DFT results

Q: What does DFT-PBEsol give for cubic K2AgInCl6 (space group Fm-3m)?
A: The atomic volume is 27.0 Å³/atom.

Q: What does DFT-PBEsol give for tetragonal AgAl4 (space group I4/mmm) (using the CuAl4 cell parameters)?
A: The c-axis resistivity scaling figure of merit (ρ_0λ) is 10.43 10⁻¹⁶ Ω m².

Task: estimate the hybrid DFT (HSE06) result for cubic Al3GaAs4 (space group P-43m) ((111)-plane biaxial strain: -2.25%).
Answer: theoretical direct band gap 1.848 eV
As measured, unstrained Ga0.25Al0.75As (alloy, F-43m) has a smallest direct gap of 2.42 eV (300 K, Schottky barrier photoresponse).

Q: What does DFT (LDA) give for tetragonal In2AlSb3 (space group I-4m2)?
A: The enthalpy of formation is -0.11 eV atom⁻¹.

Task: estimate the PET-OMat-S (machine-learned potential) result for orthorhombic GdFeGa2 (space group Cmmm).
Answer: enthalpy of formation -0.41 eV atom⁻¹

Q: What does PBE+D3(BJ) give for hexagonal VTaSe4 (space group P-6m2) ((0001)-plane biaxial strain: -0.8%)?
A: The atomic volume is 19.6 Å³/atom.

Task: estimate the DFT (r2SCAN) result for orthorhombic IrNi5Cu2Al8 (space group Cmmm).
Answer: electronic density of states near the Fermi level (within about 0.4 eV) 0.346 states/eV per atom

Task: estimate the DFT-PBEsol result for tetragonal ThPb2 (space group P4/nmm).
Answer: softest optical mode frequency at q = 0 (negative if unstable) 32.60 1/cm